[HSE06+D3(BJ)//r2SCAN+rVV10] single Mo adatom on monolayer h-BN under 3% of biaxial tension (remark: the same calculation in r2SCAN+rVV10 missed its lab check on metal adatoms): E_ads (vs. isolated atom, negative = bound) = -0.372 eV